Calculated properties

GGA-PBEsol gives ordered Sr0.5Ca0.5RuO3 (space group I-42m) a lattice constant a of 5.425 Å, a lattice constant c of 7.872 Å, a density of 6.104 g/cm³, a mean distance to the nearest neighbour of 2.067 Å, a shortest distance from Ru to its first shell of neighbours of 1.968 Å and a longest distance from Ru to its first shell of neighbours of 1.974 Å.